Simulation summary

Within BLYP, FePd2Ni (I4/mmm) is found to have a density of states within about 0.2 eV of the Fermi energy of 1.038 states/eV per atom, a mean magnitude of the group velocity on the Fermi surface of 2.443 10⁵ m/s, a spin polarization around the Fermi energy of -69.45 % and a highest spin magnetic moment among all atomic sites of 3.224 μB.